DFT results

Calculations on NaLi₂AgI₄ (#121) with optB88-vdW yield a mean electron mass of 0.33 electron masses.

With r2SCAN+D4, we obtain for ZnAgCl₃ (#162) a mean electron mass of 0.35 electron masses.

Calculations on Cs₂CdZrO₄ (#82) with optB86b-vdW yield a mean electron mass of 0.50 electron masses.

With DFT (PBEsol), we obtain for NaCaTeI (#160) (remark: doubtful) a mean electron mass of 0.58 electron masses.

Calculations on KTaF6 (Fm-3m) with DFT (PBEsol) (remark: doubtful) yield a mean electron mass of 7.33 electron masses.

With r2SCAN+D4, we obtain for Rb₂Cs₂ThO₄ (#12) a mean electron mass of 0.56 electron masses.

Calculations on NaScS₂ (#164) with DFT (r2SCAN) yield a mean electron mass of 0.95 electron masses.

With hybrid DFT (HSE06), we obtain for Sr3Ca5Ru2N8 (P1) (remark: doubtful) a mean electron mass of 1.31 electron masses.

With rVV10, we obtain for Mo₃S₄SeTe (#8) (remark: doubtful) a mean electron mass of 0.67 electron masses.

Calculations on CsRbHOI (#8) with DFT (LDA) yield a mean electron mass of 0.35 electron masses.

With r2SCAN+SOC, we obtain for ordered Sn₀.₂₅Ge₀.₁₂₅Si₀.₆₂₅ (#35) a mean electron mass of 0.32 electron masses.

Calculations on RbC₂N₂Br (#12) with TASK yield a mean electron mass of 1.93 electron masses.

Calculations on cadmium metastannate (#167) with DFT (PBEsol) yield a mean electron mass of 0.15 electron masses.

With DFT (PBEsol), we obtain for NbFeP (#216) a mean electron mass of 0.27 electron masses.

With DFT (r2SCAN), we obtain for Mg4Zn2S4TeSe (Cm) a mean electron mass of 0.23 electron masses.

With DFT (PBEsol), we obtain for Cd₆MgTe₇ (#160) a mean electron mass of 0.07 electron masses.